DFT results

GGA-PBE predicts that orthorhombic HfIrSi2(010) surface [Pmn21] (11.5 Å film) has a work function Φ of 3.73 eV. GGA-PBE predicts that tetragonal Ta2VC3(110) surface [I4/mmm] (4.4 Å film) has a work function Φ of 3.44 eV.